First-principles data

compound & symmetry & system & method & remark & result & experiment \\
\hline
B2AsSb & R3m & +2.4% isotropic strain within the (0001) plane & PBEsol on HSE06 bands + spin-orbit coupling & - & spherically averaged electron mobility μn (300 K) 365.0 cm²/Vs; electron mobility μn (avg. in strained plane, T = 300 K) 419.9 cm²/Vs; out-of-plane component of the electron mobility μn under in-plane strain (300 K) 255.2 cm²/Vs; average hole drift mobility in the plane of strain at 300 K 3451 cm²/Vs & - \\
h-BN & P63/mmc & - & PBEsol on HSE06 bands + spin-orbit coupling & - & spherically averaged electron mobility μn (300 K) 51.82 cm²/Vs; mobility of electrons within the basal plane at T = 300 K 73.85 cm²/Vs; c-axis component of the electron mobility tensor at 300 K 7.762 cm²/Vs; directionally averaged hole mobility at 300 K 85.43 cm²/Vs; basal-plane hole mobility at 300 K 116.3 cm²/Vs; out-of-plane (c-axis) hole mobility at 300 K 23.58 cm²/Vs & electron mobility 50 cm²/(V s) (hexagonal), hole mobility 20 cm²/(V s) (hexagonal (h-BN)) \\
AgSiP & R3m & - & PBEsol on HSE06 bands + spin-orbit coupling & doubtful & spherically averaged electron mobility μn (300 K) 2051 cm²/Vs; mobility of electrons within the basal plane at T = 300 K 1972 cm²/Vs; c-axis component of the electron mobility tensor at 300 K 2209 cm²/Vs & - \\
TaRhSn & F-43m & - & PBEsol on HSE06 bands + spin-orbit coupling & - & spherically averaged electron mobility μn (300 K) 372.6 cm²/Vs; directionally averaged hole mobility at 300 K 39.16 cm²/Vs & - \\
Al2NP & Pmc21 & ε_[010] = -1.5%, uniaxial & PBEsol on HSE06 bands + spin-orbit coupling & - & spherically averaged electron mobility μn (300 K) 797.5 cm²/Vs; longitudinal electron mobility (parallel to stress, 300 K) 734.1 cm²/Vs; average μe perpendicular to the stress direction at T = 300 K 829.2 cm²/Vs; directionally averaged hole mobility at 300 K 110.0 cm²/Vs; hole mobility along the stress direction at 300 K 11.17 cm²/Vs; 300 K mobility of holes averaged over directions perpendicular to the stress 159.5 cm²/Vs & - \\
HfGeO4 & Cmmm & +3% isotropic strain within the (001) plane & PBEsol on HSE06 bands + spin-orbit coupling & - & spherically averaged electron mobility μn (300 K) 190.0 cm²/Vs; electron mobility μn (avg. in strained plane, T = 300 K) 160.8 cm²/Vs; out-of-plane component of the electron mobility μn under in-plane strain (300 K) 248.2 cm²/Vs & - \\
AlGaIn2N4 & P-42m & -1% isotropic strain within the (001) plane & PBEsol on HSE06 bands + spin-orbit coupling & - & spherically averaged electron mobility μn (300 K) 1421 cm²/Vs; electron mobility μn (avg. in strained plane, T = 300 K) 1448 cm²/Vs; out-of-plane component of the electron mobility μn under in-plane strain (300 K) 1368 cm²/Vs; directionally averaged hole mobility at 300 K 63.29 cm²/Vs; average hole drift mobility in the plane of strain at 300 K 65.81 cm²/Vs; hole mobility μh normal to the plane of strain at 300 K 58.27 cm²/Vs & - \\
AlInPSb & Pmm2 & -1% isotropic strain within the (001) plane & PBEsol on HSE06 bands + spin-orbit coupling & - & spherically averaged electron mobility μn (300 K) 1425 cm²/Vs; electron mobility μn (avg. in strained plane, T = 300 K) 1431 cm²/Vs; out-of-plane component of the electron mobility μn under in-plane strain (300 K) 1413 cm²/Vs; directionally averaged hole mobility at 300 K 472.6 cm²/Vs; average hole drift mobility in the plane of strain at 300 K 558.5 cm²/Vs; hole mobility μh normal to the plane of strain at 300 K 300.6 cm²/Vs & - \\